Computed values

| Formula | Space group | Method | Remark | Formation energy [eV per atom] | lab value |
|---|---|---|---|---|---|
| Mg3P2 | P-3m1 | GGA-PBEsol | - | -0.6 | Mg3P2 (cubic, Ia-3): formation enthalpy = -466 kJ/mol |
| ordered SnSe1.25S0.75 | Cm, monoclinic | SCAN | doubtful: it includes the strain energy of another functional's geometry | -0.4 | - |